First-principles data

- zircon-type HfSiO4, (F(O)–Va(Hf)) defect complex, charge 0, spin 1/2, about C1 symmetry, nucleus: Si with 4 O at 1.60 to 1.69 Å, 1.69 Å from the atom with the most spin: r²SCAN on HSE06 geometries (remark: this charge is never the stable one) net spin on the atom (in its Voronoi cell) -0.009 electrons
- reaction Rh(C2H4)2(acac)* → Rh(C2H4)(acac)* + C2H4* on Rh(111) precovered with 5.1 C2H5 per nm², 1.57 nm² cell, acac: acetylacetonate: harmonic transition-state theory on rev-vdW-DF2 (remark: this method missed its lab check on clean surfaces' barriers; the barrier may be too high, as the path starts above the reactants' lowest state; no saddle, and the path may rise further; may be too fast, as any rise to the separated fragments isn't counted) log10 of the forward rate constant in s⁻¹ (200 °C) -2.7, log10 of the forward rate constant in s⁻¹ (300 °C) -0.1, log10 of the forward rate constant in s⁻¹ (400 °C) 1.7, log10 of the reaction probability per collision from the gas (300 °C, if the layer doesn't block it) -12.3
- HfB2 [No. 191], diffusion of interstitial chlorine, highest saddle point along the three-dimensional migration path, Cl with 2 B in its first coordination shell: r²SCAN Bader charge of Cl -1.22 e, Bader volume of Cl 12.7 Å³
- bare Pt(111) substrate, ordered monolayer of the carboxylic acid C5H10O2 (R-COOH → RCOO* + ½ H2, R = butyl), areal density 4.28 nm⁻², 2-molecule supercell: rev-vdW-DF2 (remark: this kind of calculation missed its lab check) monolayer thickness (from the uncoated surface's top atom to the molecules', not counting H) 6.1 Å
- surface step Ru(acac)2(CO)2* → Ru(acac)2(CO)* + CO* on a slab of Ru(10-15) carrying 5.9 preadsorbed Si atoms per nm², 1.69 nm² cell, acac: acetylacetonate: rev-vdW-DF2 Ru-C distance in the transition state (breaking bond) 2.38 Å, magnitude of the transition state's imaginary frequency (rigid slab) 32 cm-1, net Bader charge on the adsorbate in the transition state -0.78 e, zero-point correction to the forward barrier -0.01 eV
- a rearranged form of bare monoclinic ZrO2(001), after adsorbing 5.6 HCl per nm², 1.07 nm² cell: HSE06//r²SCAN+rVV10 (remark: a rebuilt layer, which a real surface needn't reach) shift of the vacuum level from the unmodified surface (against the potential deep in the slab) 0.21 eV
- bare α-Al2O3 (0001) substrate, Se atom (bonded to 2 H, and to Al of the surface) of intact adsorbed H2Se, at a coverage of 0.73/nm²: r²SCAN on r²SCAN+rVV10 geometries (remark: at best metastable, as a reacted form is lower) Bader charge of Se (ground state) -0.04 e, Bader charge of Se (with the core hole, counting its charge) 0.11 e, adsorbate's gain of Bader electrons with the core hole (which overstates the charge transfer) 0.22
- AlH2(CH3) on the θ-CuAl2(101) surface terminated by Al and Cu: rev-vdW-DF2 (remark: this method missed its lab check on binding energies) harmonic free energy of adsorption at 10 Pa (200 °C) -0.32 eV, harmonic free energy of adsorption at 10 Pa (300 °C) -0.06 eV, harmonic free energy of adsorption at 10 Pa (400 °C) 0.20 eV
- a-InGaZnO (In:Ga:Zn = 4:1:1), O atom (bonded to 2 In and 1 Ga; 3.52 Å from the defect) at interstitial H (charge -1; as H on metal; nearest metals In at 1.8 Å, Zn at 2.0 Å, In at 2.6 Å, Ga at 3.0 Å and Ga at 3.2 Å): LAK on r²SCAN geometries (remark: such values missed their lab check; a learned potential made the glass; usually not the lowest form at this charge) quadrupole coupling C_Q of ¹⁷O 5.10 MHz
- Sb in place of Si at the coincidence-lattice heterointerface of C54 TiSi2(001) and body-centred cubic Ta(110), one impurity atom per 1.18 nm², supercell of 6:15 surface unit cells, 10.7° in-plane rotation, 1.6% and 0.2% strain applied to tantalum, indexed with a < b < c: RPBE (remark: not checked against measurements; an idealized interface, with no sites tried inside the Ta) segregation energy from a substitutional site in bulk TiSi2 (negative if bound) (most stable site) -0.67 eV
- amorphous Ga-Zn oxide (Ga:Zn = 1:1), Zn atom (bonded to 4 O; 3.11 Å from the defect) at an O vacancy with one H 3.9 Å away (charge -1; as H on metal; the missing O was bonded to 3 Ga; the metals nearest to the vacant site are Ga at 1.3 Å, Ga at 1.5 Å, Zn at 1.8 Å, Zn at 3.2 Å and Zn at 3.3 Å): r²SCAN (remark: not checked against measurements; a learned potential made the glass; metals trap two of the electrons; without the cell's charged background, about 0.2 eV higher per unit of positive charge; with the core hole its sign may differ) initial-state Zn 1s binding-energy shift (relative to its element's mean in the defect-free film) -0.07 eV, initial-state Zn 1s binding-energy shift (relative to the same atom without the defect) 0.03 eV
- adsorbate-free Co(0001), surface Co atom (bonded to 9 Co, and to C of the adsorbate; level with the adsorbate-free surface's top heavy atom; one of 2 alike) beside intact adsorbed Mo(C6H6)2, at a coverage of 1.19/nm²: RPBE ΔSCF on r²SCAN+rVV10 geometries (remark: its lab check passed, but had no case like this; partly dissociated, with a bond stretched by over 18%; about the mean of a spin-split line) core-level Co 2p3/2 binding-energy shift (relative to the substrate's own line) -0.16 eV